Ti₂Sn₂S₅Se₃ (space group Pm, no. 6) / PET-OMAD-S (machine-learned potential) (remark: doubtful: it includes the strain energy of another functional's geometry) / E_f -0.78 eV atom⁻¹